PBEsol+DMFT run on wolframite-type NiWO4, Al-for-W substitution (Al_W), 25% Al (remark: not the ground state) finished: maximum PM-phase persistent d-shell moment = 1.778 μB, largest instantaneous d-shell magnetic moment = 1.848 μB
r2SCAN+D4 run on CsAuTeSe2 (C2/c, no. 15) finished: calculated electronic band gap = 1.51 eV
DFT-PBEsol run on Cu3Sn (I4/mmm, no. 139), neutral Sn vacancy defect (Vac_Sn), 32-atom cell, Sn-rich (remark: doubtful) finished: energy of formation = 1.20 eV
DFT-PBEsol run on RuNi4 (Immm, no. 71), (010) facet, 3.5 Å film finished: vacuum work function = 5.14 eV